Calculated properties

[PBE] Ge3SiO8 (Cmmm) (remark: doubtful: it includes the strain energy of another functional's geometry): E_form = -1.81 eV/atom
[PBEsol] MgCdZnO3 (P21), under biaxial strain of +1.5% in the (001) plane (remark: doubtful: it relaxed to a cell whose proportions differ from the given one's by over 8%): directionally averaged hole effective mass (harmonic mean) = 0.650 m_0, elastic strain energy = 1.972 meV/atom, direction-averaged in-plane stress σip (positive for tension) = 1.493 GPa
[PBEsol] ordered AlSb0.75P0.25 (Amm2), Imm2-type ordering: average volume per atom = 26.9 A^3/atom
[PBE] ZrWMo2N4 (P-3m1), under biaxial strain of -0.5% in the (11-20) plane: out-of-plane strain ε⊥ for the (11-20) orientation = 0.376 %
[PBE+D3(BJ)] TiReS2Se2 (P-6m2): N(E) within ~0.2 eV of EF = 0.566 states/eV per atom
[PBEsol] FeVSi2 (P21): N(E) within ~0.2 eV of EF = 0.826 states/eV per atom
[PBE] SnGe2O6 (C2), ordered P1 structure with 33% unlike-atom pairs: relative energy vs. the C2 ordering with 67% heteroatomic pairs = 8.913 meV/atom
[PBEsol] strontium gallium tantalate (P4/mcc): ΔE relative to the I4/m configuration = 29.98 meV/atom
[r2SCAN] YInAl2N4 (Pmm2): directionally averaged hole effective mass (harmonic mean) = 0.423 m_0
[r2SCAN] Al3B5N8 (P3m1): N(E) within ~0.4 eV of EF = 0.165 states/eV per atom
[RPBE] LaMn2SbBi (P3m1): total magnetic moment per atom = 0.03 Bohr magnetons per atom
[B3LYP] Y2Sc2AlIn3N8 (P2), +1.5% uniaxial deformation along [001]: computed Eg (direct) = 2.471 eV
[MACE-MPA-0 (machine-learned potential)] Co3Pt2Si10 (C2/m): average volume per atom = 14.3 A^3/atom
[PBE] NaLaZr2O6 (P4/mmm): computed band gap Eg = 3.20 eV
[EAM (force field)] FePtNi2 (P2/m): average volume per atom = 11.6 A^3/atom
[PET-MAD-S 1.6 (machine-learned potential)] wurtzite InP (P63mc): E_form = -0.37 eV/atom [measured: InP (F-43m): formation enthalpy -88.7 kJ/mol (298 K)]